When RhSn in #194 is calculated with LDA (remark: without LO-TO splitting), the top zone-centre optical mode is 214 cm^-1. When LaZrPd$_{2}$Sb$_{2}$ in #164 is calculated with HSE06 (remark: without LO-TO splitting), the top zone-centre optical mode is 177 cm^-1. We ran PBEsol on Cs2TeO4 in I4/mmm (on the lattice of Rb2TeO4) (remark: without LO-TO splitting) and found that its top zone-centre optical mode is 755 cm^-1. We ran HSE06 on CaCuSb in P63/mmc (on the lattice of CaCuAs) (remark: without LO-TO splitting) and found that its top zone-centre optical mode is 277 cm^-1.